First-principles data

Task: estimate the rev-vdW-DF2 result for an isolated sheet of Sn2SSe (Amm2, orthorhombic) (1-layer).
Answer: avg. NN distance r_NN 2.645 angstrom, thickness excluding van der Waals radii 2.815 angstrom and cell length a 4.208 angstrom

Task: estimate the PBEsol result for the (110) surface of B2 NiMn (Pm-3m) (4.1 Å film).
Answer: avg. NN distance r_NN 2.408 angstrom, separation of the film's two opposite outermost atomic planes 2.169 angstrom and shortest interatomic distance d_min 2.408 angstrom